We ran transition-state theory with Eckart tunneling on PBE0-D3(BJ)//ωB97X-D3(BJ) on the gas-phase abstraction Pt(CH3)2(cod) + CH3 → Pt(cyclo[CH2CH2CHCHCH2CHCHCH])(CH3)2 + CH4 (cod: 1,5-cyclooctadiene) (remark: not checked against measurements) and found that its log₁₀[k$_{∞}$(100 °C)/(cm³ molec⁻¹ s⁻¹)] is -15.0, its log₁₀[k$_{∞}$(200 °C)/(cm³ molec⁻¹ s⁻¹)] is -14.7, its log₁₀[k$_{∞}$(300 °C)/(cm³ molec⁻¹ s⁻¹)] is -14.4 and its log₁₀[k$_{∞}$(400 °C)/(cm³ molec⁻¹ s⁻¹)] is -14.1.
When the reaction SiH2Br2(g) → SiH2Br* + Br* (dissociative adsorption) at the two atoms of one dimer (bare Si and bare Si) on (2×1)-reconstructed Si(001) slab with the remaining surface sites capped by Cl atoms (cell area 2.36 nm²) is calculated with rev-vdW-DF2//r2SCAN+rVV10 (remark: not checked against measurements), the reactant adsorption energy (negative if bound) is -0.83 eV and the final-state energy referenced to the separated reactants is -2.26 eV.
When the reaction WCl5 → WCl4* + Cl* at a full inhibitor layer of acetic acid (bound by AcOH → C2H3O2* + ½ H2; 7.4 per nm²), less one molecule per cell, on bare W(110) surface (A = 1.48 nm², P = 10 Pa) is calculated with transition-state theory on r2SCAN+rVV10 (remark: not checked against measurements; each molecule is taken to wait as the bound ion; the adsorbed precursor is ionized, so this holds only at about one per cell; the inhibitors move aside, over an unknown barrier; the product can fall back, so it assumes a further step that takes 1 s; with estimated vibrations), the base-10 logarithm of the per-site net rate in s⁻¹ at 250 °C, assuming no competing reactions is -9.1, the base-10 logarithm of the per-site net rate in s⁻¹ at 400 °C, assuming no competing reactions is -9.9 and the base-10 logarithm of the per-site net rate in s⁻¹ at 550 °C, assuming no competing reactions is -10.6.
When H interstitial near the nitrided SiO$_{2}$/4H-SiC interface on the polar faces (1.0 Å into the 4H-SiC from interface 1, the Si face, (0001), of 4H-SiC against nitrided SiO2, bonded to 1 C + 1 Si at charge +1, bonded to 2 Si at charge -1, Fermi level at the VBM of 4H-SiC, against H2 molecules) is calculated with DFT-r2SCAN (remark: one site in one model; its depth differs with its charge; not checked against measurements), the E^f (q = -1) is 3.68 eV.